Simulation summary

Compound  Symmetry  Functional  Density [g/cm³]  Energy above competing phases [meV/atom]  Cohesive energy [eV/atom]  States at Fermi level [per eV per atom]
Ni₁₇CuSn₄TeSe₃  P4mm, No. 99  r2SCAN  8.81  33  4.24  0.45
LiC6  P6/mmm  r2SCAN  2.22  2  6.78  0.16